Calculated properties

Within HSE06, an orthorhombic ordered Ge₂.₅Si₁.₅C(010) slab in Imm2, #44 (film 5.4 angstroms in thickness) is found to have a D(E) averaged from about 0.2 eV below to about 0.2 eV above E_F of 0.183 states/eV per atom.